First-principles data

theta-TaN (11-20), thickness t = 10.2 Å; DFT-PBEsol; work function 4.50 eV; vs expt.: TaN (phase not stated): work function 4.3 eV (film, approximate, gate metal)
C1 Si5 [No. 187], substitutional arsenic impurity at the silicon site (site 5 of 5), sublattice concentration 1/30; DFT (r2SCAN); density of states within about 0.4 eV of the Fermi level 0.152 states/eV per atom
CuH [P63mc], (10-10) surface, 12.2 Å film; PET-OMAD-S (machine-learned potential); surface energy 0.46 J/m2
Cu2 Ga1 In1 O4 [No. 164]; MACE-MPA-0 (machine-learned potential); shear modulus (Hill average) 43.81 GPa; Young's modulus (Hill average) 118.1 GPa; elastic constant C11 176.9 GPa; elastic constant C12 83.61 GPa; elastic constant C13 87.25 GPa; elastic constant C33 336.9 GPa
B4 Re1 Ru1 [No. 187], neutral interstitial carbon, 24-atom supercell, elemental reference states; WC (remark: doubtful: it includes the strain energy of another functional's geometry); defect formation energy 5.37 eV
Mo1 Re1 S8 Sn2 [No. 156], neutral sulfur vacancy (site 7 of 8), 36 atoms per supercell; PBE+D3(BJ); mean outward shift of the defect site's first shell of neighbours 0.020 Å; largest shift of a host atom 0.325 Å
Bi2 Sb1 Sc1 Te6, freestanding sheet; WC (remark: doubtful); electron affinity 4.03 eV
Ba2 Ca1 O6 W1 [No. 87], neutral oxygen vacancy (6-fold site), 30-atom supercell, elemental reference states; DFT-PBE (remark: doubtful: it includes the strain energy of another functional's geometry); defect formation energy 6.23 eV